First-principles data

According to r2SCAN meta-GGA, PtPd5Mg6 [Cmmm] has a density of electronic states at εF of 0.29 per eV per atom.

At the r2SCAN+rVV10 level, Ag2EuSrSb2 [P-3m1] shows a density of electronic states at εF of 0.095 per eV per atom.

According to r2SCAN meta-GGA, MgCu2-type Al2Sr has a density of electronic states at εF of 0.44 per eV per atom.

According to r2SCAN meta-GGA, AuCu2Zr2 [P4/mbm] has a density of electronic states at εF of 0.91 per eV per atom.

According to r2SCAN meta-GGA, ordered Hf1.5Zr0.5Pd [P4mm] has a density of electronic states at εF of 0.58 per eV per atom.

At the r2SCAN meta-GGA level, In4Au3MgSr2 [P-4m2] shows a density of electronic states at εF of 0.48 per eV per atom.

At the r2SCAN meta-GGA level, InNb2Hf [P4/mmm] shows a density of electronic states at εF of 0.97 per eV per atom.

According to r2SCAN meta-GGA, Cu2Rh4B3 [Amm2] has a density of electronic states at εF of 0.28 per eV per atom.

According to r2SCAN meta-GGA, V4AgS8 [C2/m] has a density of electronic states at εF of 0.15 per eV per atom.

According to r2SCAN meta-GGA, SnZn2Rh5La2 [P4/mbm] has a density of electronic states at εF of 0.43 per eV per atom.

According to r2SCAN meta-GGA, Y2RhP [Amm2] has a density of electronic states at εF of 0.16 per eV per atom.

At the r2SCAN+rVV10 level, OsCs6P4 [P63mc] shows a density of electronic states at εF of 0.29 per eV per atom.

At the r2SCAN meta-GGA level, Tc2Sr2Ge2N [C2/m] shows a density of electronic states at εF of 0.44 per eV per atom.

According to r2SCAN+rVV10, Sr2Pd4Bi3Sb [P-4m2] has a density of electronic states at εF of 0.43 per eV per atom.

According to r2SCAN meta-GGA, Fe3Mg2Ge4 [Fmmm] has a density of electronic states at εF of 0.45 per eV per atom.

According to r2SCAN meta-GGA, Al4Pd2Y3 [C2/m] has a density of electronic states at εF of 0.36 per eV per atom.